First-principles data

## gas-phase dissociation MoCpH(CO)3 → MoCpH(CO)2 + CO
PBE0-D3(BJ)//ωB97X-D3(BJ) results
remark: not checked against measurements; a ground state's spin is unsure
bond dissociation energy at 0 K: 2.36 eV

## wurtzite GaN with Sc on 50% of the cation sites, (0001) film at -2% biaxial strain, one quasi-random Ga24Sc24N48 cell
r2SCAN+rVV10 results
remark: not checked against measurements
longitudinal sound velocity v_33^D: 6.97 km s⁻¹

## added hydrogen atom in amorphous Ru50Ta50, single supercell, lowest-energy position, d(Ta) = 1.95, 1.98, 1.99, 2.03 Å
DFT-r2SCAN results
remark: a learned potential made the glass
Bader effective charge of H: -0.67 e
approx. partial volume V_H: 2.0 Å3
maximum host-atom displacement (Ta atom): 0.07 Å

## a-Ga2O3, Ga atom (neighbours O at 1.82, 1.85, 1.86 and 1.91 Å; nearest metal Ga at 3.01 Å; 4.0 Å from the defect) at an O vacancy holding one H (charge 0; as H on metal; the missing O was bonded to 3 Ga; nearest metals Ga at 1.8 Å, Ga at 2.0 Å, Ga at 2.6 Å, Ga at 2.7 Å and Ga at 3.0 Å)
HSE06 on r2SCAN geometries results
remark: a learned potential made the glass; it may ionize in a larger cell; this form is never the stable one in HSE06
site-projected s spin magnetisation (PAW sphere): 0.006 electrons
atomic p spin population (PAW sphere): 0.001 electrons
d contribution to the atomic spin moment inside the PAW sphere: 0.000 electrons